First-principles data

low-density amorphous InGaZnO4 (5.24 g/cm³), Zn atom (bonded to 5 O; 2.62 Å from the defect) at interstitial H (charge -1; as a hydroxyl; nearest metals Zn at 2.6 Å, In at 2.7 Å, In at 2.7 Å, Ga at 3.0 Å and Ga at 3.3 Å) by r2SCAN (remark: such values missed their lab check; a learned potential made the glass; metals trap two of the electrons, and in HSE06 such forms are almost never as stable as charge +1; includes a lasting rearrangement of the glass) => C_Q(⁶⁷Zn) -33.3 MHz, η (EFG) 0.44
In-Zn-O in the amorphous phase (In:Zn at. ratio 1:3), Zn atom (bonded to 4 O; 2.47 Å from the defect) at interstitial H (charge -1; as a hydroxyl; nearest metals In at 2.4 Å, Zn at 2.5 Å, Zn at 2.6 Å, Zn at 2.8 Å and Zn at 2.9 Å) by r2SCAN (remark: such values missed their lab check; a learned potential made the glass; it may ionize in a larger cell; metals trap two of the electrons, and in HSE06 such forms are almost never as stable as charge +1; includes a lasting rearrangement of the glass) => C_Q(⁶⁷Zn) -21.1 MHz, η (EFG) 0.88
amorphous multicomponent oxide with In, Ga and Zn cations in a mole ratio of 4:2:3, Zn atom (bonded to 4 O; to 5 O without the defect; 3.29 Å from the defect) at interstitial H (charge -1; as H on metal; nearest metals Zn at 1.7 Å, In at 2.0 Å, Zn at 2.4 Å, Ga at 3.2 Å and In at 3.2 Å) by HSE06 on r²SCAN geometries (remark: such values missed their lab check; a learned potential made the glass; usually not the lowest form at this charge) => C_Q(⁶⁷Zn) -15.4 MHz
amorphous multicomponent oxide with In, Ga and Zn cations in a mole ratio of 1:3:6, Zn atom (bonded to 4 O; 3.09 Å from the defect) at interstitial H (charge +1; as a hydroxyl; nearest metals Zn at 2.4 Å, Ga at 2.4 Å, Ga at 2.5 Å, Ga at 2.5 Å and Zn at 2.6 Å) by r2SCAN (remark: such values missed their lab check; a learned potential made the glass; includes a lasting rearrangement of the glass) => C_Q(⁶⁷Zn) -17.2 MHz, η (EFG) 0.62
amorphous multicomponent oxide with In, Ga and Zn cations in a mole ratio of 1:1:4, Zn atom (neighbours O at 1.89, 1.90 and 1.90 Å; nearest metal Zn at 3.01 Å; 2.31 Å from the defect) at an O vacancy (charge +2; the missing O was bonded to 1 In and 3 Zn; nearest metals Zn at 2.0 Å, Zn at 2.3 Å, In at 2.4 Å, Zn at 2.6 Å and Zn at 3.3 Å) by r2SCAN (remark: such values missed their lab check; a learned potential made the glass) => C_Q(⁶⁷Zn) 53.8 MHz, η (EFG) 0.24
Ga-Zn-O in the amorphous phase (Ga:Zn at. ratio 1:2), Zn atom (bonded to 4 O; 3.48 Å from the defect) at an O vacancy (charge 0; the missing O was bonded to 4 Zn; nearest metals Zn at 1.5 Å, Zn at 1.5 Å, Zn at 1.8 Å, Ga at 2.9 Å and Zn at 3.0 Å) by LAK on r²SCAN geometries (remark: such values missed their lab check; a learned potential made the glass) => C_Q(⁶⁷Zn) 17.2 MHz
amorphous Ga-Zn oxide (Ga:Zn = 2:1), Zn atom (bonded to 4 O; 3.88 Å from the defect) at interstitial H (charge +1; as a hydroxyl; nearest metals Ga at 2.4 Å, Ga at 2.5 Å, Zn at 2.8 Å, Zn at 2.9 Å and Zn at 3.3 Å) by LAK on r²SCAN geometries (remark: such values missed their lab check; a learned potential made the glass; includes a lasting rearrangement of the glass; the sign means little, as η is near 1) => C_Q(⁶⁷Zn) -28.4 MHz
amorphous multicomponent oxide with In, Ga and Zn cations in a mole ratio of 2:1:1, Zn atom (bonded to 4 O; 3.62 Å from the defect) at an O vacancy (charge 0; the missing O was bonded to 1 In and 2 Ga; nearest metals In at 1.5 Å, Ga at 1.7 Å, Ga at 2.8 Å, Zn at 3.2 Å and Zn at 3.3 Å) by HSE06 on r²SCAN geometries (remark: such values missed their lab check; a learned potential made the glass) => C_Q(⁶⁷Zn) -23.4 MHz
amorphous multicomponent oxide with In, Ga and Zn cations in a mole ratio of 5:1:6, Zn atom (bonded to 4 O; 3.36 Å from the defect) at interstitial H (charge +1; as a hydroxyl; nearest metals Zn at 2.4 Å, Zn at 2.6 Å, In at 2.7 Å, In at 2.9 Å and Zn at 3.0 Å) by LAK on r²SCAN geometries (remark: such values missed their lab check; a learned potential made the glass) => C_Q(⁶⁷Zn) 28.1 MHz
amorphous multicomponent oxide with In, Ga and Zn cations in a mole ratio of 1:1:2, Zn atom (bonded to 4 O; 2.51 Å from the defect) at interstitial H (charge +1; as a hydroxyl; nearest metals Zn at 2.2 Å, Zn at 2.5 Å, In at 2.6 Å, In at 2.8 Å and In at 2.8 Å) by LAK on r²SCAN geometries (remark: such values missed their lab check; a learned potential made the glass) => C_Q(⁶⁷Zn) -29.2 MHz
amorphous multicomponent oxide with In, Ga and Zn cations in a mole ratio of 3:1:2, Zn atom (bonded to 4 O; 2.60 Å from the defect) at an O vacancy holding one H (charge +1; as H on metal; the missing O was bonded to 2 In and 2 Zn; nearest metals Zn at 1.8 Å, In at 2.1 Å, In at 2.5 Å, Zn at 2.6 Å and In at 3.1 Å) by r2SCAN (remark: such values missed their lab check; a learned potential made the glass) => C_Q(⁶⁷Zn) 21.6 MHz, η (EFG) 0.55
In-Zn-O in the amorphous phase (In:Zn at. ratio 1:2), Zn atom (neighbours O at 1.90, 1.91 and 1.95 Å; H at 1.85 Å; nearest metal In at 3.04 Å; 1.85 Å from the defect) at an O vacancy holding two H (charge +2; as one H on metal and a hydroxyl; the missing O was bonded to 2 In and 2 Zn; nearest metals Zn at 1.9 Å, In at 2.0 Å, In at 2.3 Å, Zn at 3.0 Å and Zn at 3.5 Å) by r2SCAN (remark: such values missed their lab check; a learned potential made the glass) => C_Q(⁶⁷Zn) 30.3 MHz, η (EFG) 0.49
amorphous multicomponent oxide with In, Ga and Zn cations in a mole ratio of 1:3:2, Zn atom (bonded to 4 O; 3.87 Å from the defect) at an O vacancy holding one H (charge +1; as H on metal; the missing O was bonded to 2 Ga and 1 Zn; nearest metals Ga at 1.9 Å, Zn at 1.9 Å, Ga at 2.4 Å, Ga at 3.7 Å and Zn at 3.9 Å) by r2SCAN (remark: such values missed their lab check; a learned potential made the glass) => C_Q(⁶⁷Zn) 25.0 MHz, η (EFG) 0.61
amorphous In-Ga-Zn oxide (In:Ga:Zn = 2:1:2), Zn atom (bonded to 4 O at 1.92 to 2.03 Å), defect-free, quenched sample 1 by r²SCAN with semicore states (remark: such values missed their lab check; a learned potential made the glass) => C_Q(⁶⁷Zn) -20.3 MHz
In-Zn-O in the amorphous phase (In:Zn at. ratio 1:5), Zn atom (bonded to 4 O; 3.19 Å from the defect) at an O vacancy (charge 0; the missing O was bonded to 4 Zn; nearest metals Zn at 1.5 Å, Zn at 1.8 Å, Zn at 2.0 Å, Zn at 2.4 Å and Zn at 3.2 Å) by LAK on r²SCAN geometries (remark: such values missed their lab check; a learned potential made the glass) => C_Q(⁶⁷Zn) 15.0 MHz
amorphous multicomponent oxide with In, Ga and Zn cations in a mole ratio of 3:1:1, Zn atom (bonded to 4 O at 2.00 to 2.03 Å), defect-free, melt-quenched sample 2 by HSE06 on r²SCAN geometries (remark: such values missed their lab check; a learned potential made the glass; the sign means little, as η is near 1) => C_Q(⁶⁷Zn) -12.4 MHz
amorphous Ga-Zn oxide (Ga:Zn = 1:5), Zn atom (bonded to 4 O; to 5 O without the defect; 2.69 Å from the defect) at an O vacancy holding one H (charge -1; as H on metal; the missing O was bonded to 4 Zn; nearest metals Zn at 1.8 Å, Zn at 1.8 Å, Zn at 2.2 Å, Zn at 2.7 Å and Zn at 3.3 Å) by HSE06 on r²SCAN geometries (remark: such values missed their lab check; a learned potential made the glass; metals trap two of the electrons, and in HSE06 such forms are almost never as stable as charge +1) => C_Q(⁶⁷Zn) 17.7 MHz